Formula	Space group	Case	Functional	Result	experiment
hexagonal PbS2Zn	P6_3mc	-	PET-OMat-S (machine-learned potential)	average volume per atom 27.0 Å^3/atom	-
trigonal CHf2N2Ti	P3m1	-	LDA	near-Fermi-level density of states (DOS, window half-width ≈ 0.2 eV) 0.301 states/eV per atom	-
antifluorite Na2S	Fm-3m	-	GGA-PBEsol	bulk modulus B 29 GPa	bulk modulus 49.4 GPa (antifluorite)
trigonal AgPdSn2	P-3m1	on the lattice of PdNiSn2	PW91	near-Fermi-level density of states (DOS, window half-width ≈ 0.2 eV) 0.298 states/eV per atom; mean magnitude of the group velocity on the Fermi surface 11.06 10⁵ m/s	-
Pb2HgTe3	P-3m1	-	PET-OMAD-S (machine-learned potential)	elastic modulus C11 50.25 GPa; elastic modulus C12 44.91 GPa; elastic modulus C13 37.19 GPa; elastic modulus C33 56.93 GPa; elastic modulus C44 2.81 GPa	-
cubic Cs2GeH6	Fm-3m	-	LDA	elastic modulus C44 8.85 GPa; Hill-averaged Poisson ratio 0.331; longitudinal wave speed cL in a polycrystal 3.168 km s⁻¹; transverse acoustic velocity vT in polycrystalline form 1.592 km s⁻¹; ΘD (elastic) 214.3 K	-
elpasolite BiCl6Cs2Na	-	on the lattice of Cs2AgBiCl6	r2SCAN+rVV10	calculated lowest direct bandgap 4.356 eV	-
BeTe	F-43m	+1% uniaxial strain along [111]	PW91	average volume per atom 22.9 Å^3/atom	-